First-principles data

- TaNbSi2As2 in P4mm, (101) surface, ending in As over Si: DFT (r2SCAN) work function 5.0 eV
- BaSi0.375Ge0.625O3 in P212121, random alloy: DFT (r2SCAN) volume 17 Å³/atom
- GaAs (gallium monoarsenide), arsenic-site sulfur neighboring hydrogen at an interstitial site: hybrid DFT (HSE06) net spin moment (charge +2) 0 μB, net spin moment (charge 0) 0 μB
- monoclinic TiHf2S6 in C2/m, missing hafnium atom, in the growth regime where the defect forms most readily: r2SCAN+rVV10 with HSE06 band edges formation energy with Fermi level at valence band top (charge 0) 2.52 eV
- orthorhombic CrInS3 in Cmc2_1: r2SCAN+rVV10 exfoliation energy 21.6 meV/Å², exfoliation energy 50 meV/atom, layer step in vacuum level 0.02 eV, layer thickness between outermost nuclei 6.49 Å
- YInBr6 in C2: r2SCAN+rVV10 layer spacing in the crystal 6.35 Å, shortest contact between layers 3.87 Å
- Mo2Se3S in P3m1, S vacancy, in the growth that favours it most: r2SCAN+rVV10 with HSE06 band edges formation energy with Fermi level in mid gap 1.98 eV
- orthorhombic RhYSi in Pnma, (001) surface, outermost layer Y, subsurface Si: DFT (r2SCAN) work function 2.6 eV
- Zn4TeSe3 in R3m, N on Se's site, site 3a at 0 0 0.06: r2SCAN+rVV10 with HSE06 band edges transition level above valence band (0/-1) 0.08 eV, transition level below conduction band (0/-1) 1.44 eV
- SrMg9Ga3 in C2/m, (021) surface, ending in SrMg4 over Mg: DFT (r2SCAN) work function 3.6 eV
- orthorhombic CuYCaTeSe2 in Cmcm, missing copper atom, in the growth regime where the defect forms most readily: r2SCAN+rVV10 with HSE06 band edges formation energy with Fermi level in mid gap 0.21 eV
- monoclinic InMg2AgSe4 in Cm, (001) surface, outermost layer Se, subsurface In, from the bulk band edges: hybrid DFT (HSE06) electron affinity 4.1 eV
- Na4GeO4 in P-1, interstitial H, in the growth that favours it most: r2SCAN with HSE06 band edges formation energy with Fermi level in mid gap 0.45 eV
- orthorhombic Cu3SbSe3 in Pnma, selenium interstitial, in the growth regime where the defect forms most readily: r2SCAN with HSE06 band edges formation energy with Fermi level in mid gap 1.76 eV
- tetragonal CaSr2BN3 in P4/mmm, (110) surface, outermost layer CaSr2BN3, subsurface CaSr2BN3, from the bulk band edges: hybrid DFT (HSE06) electron affinity 0.9 eV
- fluorite calcium difluoride, calcium-site lanthanum neighboring fluorine-site oxygen: PBE0 (remark: the host may rearrange around La_Ca–O_F(+2); the host may rearrange around O_F(+1)) binding energy (positive if they attract) (La_Ca(+1) + O_F(+1) → La_Ca–O_F(+2)) -0.51 eV
- monoclinic SrGa2O4 (strontium gallate) in P2_1/c, missing gallium atom, on the 4e position, fractional coordinates 0.3, 0.59, 0.89: r2SCAN with HSE06 band edges transition level above valence band (0/-1) 1.97 eV, transition level below conduction band (0/-1) 2.96 eV, transition level above valence band (-1/-2) 2.84 eV, transition level below conduction band (-1/-2) 2.09 eV, transition level above valence band (-2/-3) 2.91 eV, transition level below conduction band (-2/-3) 2.02 eV
- β-lanthanum scandium borate, (11-23) surface, outermost layer O, subsurface 2 O, O and La, from the bulk band edges: hybrid DFT (HSE06) electron affinity 1.2 eV
- RuGa3 in P42/mnm, (001) surface, ending in RuGa over Ga and, on the other side, ending in Ga over Ga: DFT (r2SCAN) mean surface energy 1.68 J/m², mean tensile surface stress averaged over directions 0.5 N/m
- m-hafnium(IV) oxide, hafnium-site titanium neighboring hafnium-site yttrium: hybrid DFT (HSE06) transition level above valence band (0/-1) 0.66 eV, transition level below conduction band (0/-1) 5.02 eV, transition level above valence band (-1/-2) 4.06 eV, transition level below conduction band (-1/-2) 1.63 eV, transition level above valence band (-2/-3) 5.54 eV, transition level below conduction band (-2/-3) 0.15 eV
- orthorhombic barium digermanide, (100) surface, outermost layer Ba, subsurface Ge: DFT (r2SCAN) outer atoms move out from slab middle (Ba) -0.30 Å
- tetragonal BaCuSF (barium copper sulfide fluoride) in P4/nmm, copper-site promethium: r2SCAN with HSE06 band edges (remark: further charges may be stable; 4f levels left out) transition level above valence band (+2/+1) 1.67 eV, transition level below conduction band (+2/+1) 1.10 eV, transition level above valence band (+1/0) 1.90 eV, transition level below conduction band (+1/0) 0.86 eV, transition level above valence band (0/-2) 2.35 eV, transition level below conduction band (0/-2) 0.41 eV
- tetragonal cadmium diphosphide, (101) surface, outermost layer Cd (out of CdP), subsurface P (out of CdP) and P, from the bulk band edges: hybrid DFT (HSE06) ionization potential 5.3 eV
- monoclinic SnMg4Se6 in Cc, missing magnesium atom, position 4a, x/a = 0.15, y/b = 0.38, z/c = 0.48: r2SCAN+rVV10 with HSE06 band edges (remark: further charges may be stable) zero phonon line (electron capture at charge -1) 1.25 eV, relaxation energy (electron capture at charge -1) 0.91 eV, mean phonon energy (electron capture at charge -1) 22 meV, lower bound on the Huang Rhys factor (electron capture at charge -1) 41.6, classical barrier to nonradiative capture (electron capture at charge -1) 0.03 eV